DFT results

With LAK, we obtain for orthorhombic HfVO4 in Pmc21 a density of electronic states g(E) within roughly 0.4 eV on either side of the Fermi level of 0.113 states/eV per atom, a spin polarization around the Fermi energy of 99.80 % and a maximum local spin moment of 1.062 μ_B. Calculations on a sheet of Bi2BrI5 in Cm (2 layers) with r2SCAN+rVV10 (remark: doubtful) yield an ionization potential (IP) of 6.79 eV. Calculations on the (001) surface of Zn2C in P42/mnm (6.6 Å film) with PET-MAD-S 1.6 (machine-learned potential) yield an E_surf of 1.38 J/m². Calculations on trigonal SnSi2Ge3 in P3m1 with DFT (PBEsol) yield a unit cell dimension a of 4.056 angstrom and a lattice parameter c of 9.960 angstrom. With DFT-LDA, we obtain for a 2D form of α-molybdic anhydride in Pnma (2L) an EA of 7.47 eV. Experiment gives MoO3 (Pnma) an electron affinity of 6.4 eV. With r2SCAN+rVV10, we obtain for the point defect Sb_Te (site 2 of 2) in trigonal W3MoSe6Te2 in P3m1 (sublattice concentration 1/8) (remark: doubtful: it includes the strain energy of another functional's geometry) a substitution energy E_sub of 1.21 eV. With PET-OMAD-S (machine-learned potential), we obtain for orthorhombic ordered Ta0.5Nb0.5N in Imm2 a min. optical phonon freq. at Γ (imag. as negative) of 215.6 1/cm. Calculations on orthorhombic Au2Ag(010) in Immm (slab thickness = 8.2 Å) with DFT-LDA yield a density of electronic states g(E) within roughly 0.2 eV on either side of the Fermi level of 0.330 states/eV per atom. With PBE+D3(BJ), we obtain for the point defect V_S^{0} in demicheleite-(Cl) (bismuth thiochloride) in Pnma (24-atom supercell, referenced to the pure elements) an energy of formation of 1.72 eV. With DFT (PBEsol), we obtain for monoclinic ordered Ta0.5Nb0.5P in Cm an E_f of -1.07 eV/atom. Calculations on W substituting for Mo (site 2 of 2) in NbMo2TiN4 in P2/m (25% W) with TPSS yield a density of electronic states g(E) within roughly 0.4 eV on either side of the Fermi level of 0.337 states/eV per atom. Calculations on the point defect Ga_Ge in a sheet of GeBiSbTe4 (sublattice concentration 1/4) with DFT (PBE) (remark: doubtful) yield a net spin magnetization integrated over the cell of 0.404 μ_B and a maximum local spin moment of 0.036 μ_B.